DFT results

RPBE run on tetragonal zirconium trialuminide (Al₃Zr) (I4/mmm), complex formed by the F interstitial and the Zr vacancy, D0₂₃ structure (remark: not checked against measurements) finished: formation energy above that of the most favorable F site, at the Al-rich extreme where the formation energy of a native defect falls to zero = 0.00 eV, formation energy above that of the most favorable F site, at the Zr-rich extreme where the formation energy of a native defect falls to zero = 1.14 eV, formation energy relative to the most stable F site, at the midpoint of the chemical potential range = 0.00 eV